Calculated properties

Task: estimate the r2SCAN result for Sc2Al in No. 194.
Answer: K0 74 GPa

Task: estimate the r2SCAN result for Gd2CoAl4Sn2 in No. 139.
Answer: K0 86 GPa

Task: estimate the r2SCAN result for MgCo3O6 in C2/m.
Answer: K0 143 GPa

Task: estimate the r2SCAN result for Ti3ON3 in No. 63.
Answer: K0 259 GPa